rocksalt strontia, (001) surface plane, 13.0 Å film by SevenNet-0 (machine-learned potential) => surface energy 0.46 J/m²
SnSb (tin antimonide) (I-4m2, tetragonal), (100) surface plane, 9.1 Å film by PET-OMat-S (machine-learned potential) => surface energy 0.25 J/m²
Ti2HfCN2 (Immm), (010) surface, 4.4 Å film by MACE-MPA-0 (machine-learned potential) => surface energy 1.75 J/m²
InAl2P2As (P3m1), (11-20) surface, 8.0 Å film by RPBE (remark: doubtful: it includes the strain energy of another functional's geometry) => surface energy 0.56 J/m²